Calculations on a (0001) slab of ZnAg6Ca2 in P-3m1 (d_slab = 12.1 Å) with MGGAC (remark: doubtful) yield a near-Fermi-level density of states (DOS, window half-width ≈ 0.2 eV) of 0.286 states/eV per atom.